DFT results

AlN, (Ge_Al + Hf_Al) complex, charge -2, atom: N with 3 Al at 1.78 to 1.95 Å and 1 Hf at 2.01 Å, 2.0 Å from the defect
functional: r2SCAN ΔSCF
remark: such values missed their lab check
core-level N 1s binding-energy shift (relative to the perfect crystal): -2.57 eV
initial-state part of the N 1s shift (relative to the perfect crystal): -2.32 eV
final-state (screening) part of the N 1s shift (relative to the perfect crystal): -0.25 eV

HfO₂(001) (monoclinic, aminated, 3.8 bridging NH₂ + 3.8 bridging OH per nm²), N atom (in C8H25N4Sn; bonded to H, 2 C and Sn; donating an H bond to O) of reacted Sn(NMe2)4 (turned into C8H25N4Sn (with H from the slab, on Hf and N)), areal coverage of 0.95 per square nanometer
functional: HSE06 ΔSCF on r2SCAN+rVV10 geometries
remark: not checked against measurements; the surface is metastable, as it has a lower form; other products may be lower
core-level N 1s binding-energy shift (relative to N bonded to 2 C and Sn in gaseous Sn(NMe2)4): 1.01 eV

amorphous Al₂O₃ bearing 7.2 OH groups per square nanometer, N atom (bonded to 2 C and Zr, and to Al of the surface) of intact adsorbed Zr(NEtMe)4, areal coverage of 0.45 per square nanometer
functional: r2SCAN ΔSCF on r2SCAN+rVV10 geometries
remark: not checked against measurements; one small patch, and a learned potential made the glass; the surface is metastable, as it has a lower form; at best metastable, as a reacted form is lower; a bond of the surface opens
core-level N 1s binding-energy shift (relative to N bonded to 2 C and Zr in gaseous Zr(NEtMe)4): 0.68 eV
initial-state part of the N 1s shift (relative to N bonded to 2 C and Zr in gaseous Zr(NEtMe)4): 1.19 eV
final-state (screening) part of the N 1s shift (relative to N bonded to 2 C and Zr in gaseous Zr(NEtMe)4): -0.51 eV

bare amorphous InGaZnO4, N atom (in C4H12HfN2; bonded to 2 C and Hf) of the adsorbed product of the step Hf(NMe2)3* → Hf(NMe2)2* + NMe2* (earlier: Hf(NMe2)4 dissociates at its bond to NMe2), coverage 0.86 per nm²
functional: HSE06 ΔSCF on r2SCAN+rVV10 geometries
remark: not checked against measurements; one small patch, and a learned potential made the glass; the product may have lower forms
core-level N 1s binding-energy shift (relative to N bonded to 2 C and Hf in gaseous Hf(NMe2)4): 0.16 eV